DFT-PBEsol predicts that rutile-type TiO$_2$ with 1 Ba on the Ti sublattice and 2 F on the O sublattice per 16-formula-unit cell (space group P1, lowest-energy configuration sampled, fully relaxed at zero pressure, a ≤ b in the parent rutile frame) (remark: not checked against measurements; the rutile cell is partly reconstructed; the rutile cell can't hold a distortion that may lower it; the cell is polar, so this may be a frozen ferroelectric's response; undoped rutile TiO2 comes out much too soft; includes local shifts around the defects) has a P$_{ionic}$ from formal oxidation states of 15.8 μC/cm².
DFT (LDA) predicts that rutile-type TiO$_2$ with 1 La on the Ti sublattice and 1 F on the O sublattice per 8-formula-unit cell (space group P1, lowest-energy configuration sampled, fully relaxed at zero pressure, a ≤ b in the parent rutile frame) (remark: not checked against measurements; the rutile cell is partly reconstructed; the cell is polar, so this may be a frozen ferroelectric's response; undoped rutile TiO2 comes out much too soft; includes local shifts around the defects) has a P$_{ionic}$ from formal oxidation states of 4.8 μC/cm².